Calculated properties

Task: estimate the optB88-vdW result for a (110) slab of MgNb2Rh3 in P4/mmm, No. 123 (t_film = 8.2 Å).
Answer: average DOS within approximately ±0.2 eV of the Fermi level 0.844 states/eV per atom

Q: What does r2SCAN meta-GGA give for a (001) thin film of AgFeO2 (~10 Å thick, indexed on the ordered crystal's axes, outermost Ag replaced by Cu) (remark: doubtful)?
A: The work function Φ is 4.59 eV.

Q: What does SOGGA give for a neutral yttrium monovacancy (V_Y) in Y6In2NO in Fm-3m, No. 225 (vs. pure elements, 40 atoms/cell) (remark: doubtful: it includes the strain energy of another functional's geometry)?
A: The energy of formation is 2.04 eV.

Task: estimate the r2SCAN meta-GGA result for the (10-11) surface of MgCu2Se2 in R-3m (10.0 Å film).
Answer: ionization potential (IP) 4.92 eV

Q: What does r2SCAN meta-GGA give for a (0001) slab of RhZn2Ga in P63/mmc, No. 194 (t_film = 11.9 Å) (remark: doubtful)?
A: The work function Φ is 4.24 eV.

Task: estimate the HSE06 hybrid DFT result for HfSi2O6 in C2/c, No. 15.
Answer: unit-cell edge length a 9.879 Å, b-axis lattice constant 9.148 Å, lattice constant c 5.383 Å and conventional-cell β 109.2 degrees

Q: What does EV93 give for an ultrathin sheet of ScSeCl in Pmmn, No. 59 (3 monolayers)?
A: The hole effective mass (harmonic mean over directions) is 0.392 m₀.

Q: What does r2SCAN meta-GGA give for Ru2Ni3Si5 in Cmmm, No. 65?
A: The volume is 11.6 Å3/atom.

Q: What does DFT (PBEsol) give for a neutral Sn vacancy in Pb2Sn2S3Te in P-1 (32-atom cell, from the pure elements)?
A: The energy of formation is 1.15 eV.

Task: estimate the BEEF-vdW result for ordered Sc8Se0.5S0.5 in P-62m, No. 189.
Answer: average DOS within approximately ±0.4 eV of the Fermi level 1.214 states/eV per atom

Q: What does r2SCAN meta-GGA give for oxygen replacing chlorine (O_Cl) (5-fold site) in FrCuCl3 in C2/c, No. 15 (1 out of 18)?
A: The unit-cell edge length a is 7.404 Å, the b-axis lattice constant is 12.65 Å, the lattice constant c is 6.120 Å, the average nearest-neighbor distance at the doped site is 1.820 Å and the ΔV/V (per-atom volumes) is -0.512 %.

Task: estimate the HISS result for MnGa2S2Se2 in P1.
Answer: calculated largest E_g near the Fermi energy 3.271 eV, calculated electronic gap between occupied and empty levels 3.271 eV and largest local spin magnetic moment μ_spin 4.535 Bohr magnetons

Task: estimate the MS0 result for a neutral silver antisite on the platinum site (Ag_Pt) in Ba4PtAg2 in P-1, No. 2 (vs. pure elements, 35 atoms/cell) (remark: doubtful: it includes the strain energy of another functional's geometry).
Answer: energy of formation 1.26 eV

Task: estimate the HSE06 hybrid DFT result for the (100) surface of Sr2Cu2CoO2S2 in I4/mmm (3.8 Å film).
Answer: average DOS within approximately ±0.2 eV of the Fermi level 0.187 states/eV per atom, spin polarisation near the Fermi level -50.83 % and largest local spin magnetic moment μ_spin 2.414 Bohr magnetons

Q: What does r2SCAN+D3(BJ) give for calciotantite (CaTa4O11)?
A: The formation energy per atom is -3.22 eV atom⁻¹.

Q: What does r2SCAN meta-GGA give for a (100) slab of Ag9Cu in C2/m, No. 12 (t_film = 9.9 Å)?
A: The average DOS within approximately ±0.2 eV of the Fermi level is 0.242 states/eV per atom.